Computed values

At the TPSS level, monoclinic Y2ScInAl8N12 (space group Cm, #8) (remark: doubtful: it includes the strain energy of another functional's geometry) shows an E_mix (ref. YScAl4N6 and YInAl4N6, both Cm) of -1.681 meV atom⁻¹.